{"formula": "orthorhombic LaGe", "sg": "Cmcm, orthorhombic", "case": "(021)-oriented surface", "xc": "RPBE", "remark": "on (021), N next to La, H to Ge and La", "DFT-RPBE NH3 dissociation barrier starting from the gas-phase molecule [eV]": 0.27, "ΔE‡(NH3* dissociation, RPBE) [eV]": 0.81, "ETS for NH3 dissociation in RPBE [eV]": 0.27, "RPBE dissociative adsorption energy of NH3 (adjacent fragments) [eV]": -0.47}
{"formula": "cubic ordered Hf0.75Zr0.25C", "sg": "Pm-3m, cubic", "case": "(100)-oriented surface", "xc": "RPBE", "remark": "on the HfC side of (100), N next to Hf, H to C and Hf", "DFT-RPBE NH3 dissociation barrier starting from the gas-phase molecule [eV]": 0.41, "ΔE‡(NH3* dissociation, RPBE) [eV]": 0.92, "ETS for NH3 dissociation in RPBE [eV]": 0.406}